Formula	Symmetry	Case	lab value	Method	Result
(110) BaPt₅Ge₂ surface	Immm	-	-	r²SCAN	surface energy 0.84 J/m²
Ti5Mo3	C2/m	-	-	r²SCAN+rVV10	density 6.82 g/cm³; energy above competing phases 42 meV/atom; cohesive energy 5.37 eV/atom; states at Fermi level 1.07 per eV per atom
ordered Mg₀.₄Cd₀.₂Zn₀.₄Se	C2	temperature: 900, bands: hse06, carriers: electrons, doping: 19	-	AMSET without the carriers' screening of phonons (r²SCAN's bands fitted to HSE06's, with spin-orbit coupling)	mobility of electrons at 900 K by AMSET 53 cm²/(V s); mobility of electrons at 900 K by AMSET along the second-best axis 53 cm²/(V s); share of polar phonons in the pure crystal's scattering of electrons at 900 K 96 %; rate at which polar phonons scatter electrons in the pure crystal at 900 K 165.6 per ps; mobility with 10¹⁹ electrons per cm³ at 900 K by AMSET 46 cm²/(V s); conductivity with 10¹⁹ electrons per cm³ at 900 K by AMSET 73 S/cm
Hg2GeSiP4	I-4	temperature: 300, grain: 1	-	Boltzmann equation in r²SCAN+rVV10	mean lattice thermal conductivity at 300 K by the Boltzmann equation in r2SCAN 2.67 W/(m K); lattice thermal conductivity in its worst direction at 300 K by the Boltzmann equation in r2SCAN 2.37 W/(m K); ratio of the best direction's lattice thermal conductivity to the worst's at 300 K by the Boltzmann equation in r2SCAN 1.19; mean width of the phonons, as a share of their frequency, at 300 K by the Boltzmann equation in r2SCAN 1.19 %; share of the lattice thermal conductivity that is tunnelling between modes at 300 K by the Boltzmann equation in r2SCAN 2.15 %; mean lattice thermal conductivity in grains of 1 nm at 300 K by the Boltzmann equation in r2SCAN 0.282 W/(m K)
Ca₂MnO₄ (dicalcium manganate)	I4₁/acd	-	-	r²SCAN	bulk modulus 158 GPa
hafnon (hafnium(IV) silicate)	-	-	density 7 g/cm³ (hafnon, zircon type)	r²SCAN	density 6.95 g/cm³; energy above competing phases -40 meV/atom; cohesive energy 7.18 eV/atom
(010) ScInTe₃ surface	Cmc2₁	-	-	r²SCAN	ionization potential 5.49 eV
AcTaO₄	Cmc2₁	-	-	r²SCAN+rVV10	net magnetic moment 0.00 μB per atom